Computed values

formula & case & functional & mean NN distance [Å] & minimum first-shell distance around O [Å] & first-shell O bond distance (max.) [Å] \\
\hline
cubic perovskite lanthanum aluminate & [001]–[110] shear strain: +2.25% & PBE & 2.060 & 1.906 & 1.906 \\